{"compound": "Bi2TiO5", "space_group": "Cmc21", "system": "(010) surface", "method": "r2SCAN+rVV10", "γ_surf [J m-2]": 0.9}
{"compound": "Pb2TmSbO6", "space_group": "C2/c", "system": "(111) surface", "method": "r²SCAN", "remark": "4f levels left out", "valence band maximum below the vacuum level [eV]": 5.6}
{"compound": "(110)-oriented CuNbO3 surface", "space_group": "C2/m, #12", "method": "r²SCAN", "valence band maximum below the vacuum level [eV]": 6.4}
{"compound": "Zn5Te4S", "space_group": "Imm2, #44", "method": "r2SCANh", "theoretical smallest direct band-gap energy Eg,dir [eV]": 2.03, "theoretical band gap in the presence of spin-orbit coupling [eV]": 1.86, "theoretical density [g/cm3]": 5.43, "energy relative to the most stable decomposition products [meV per atom]": 31}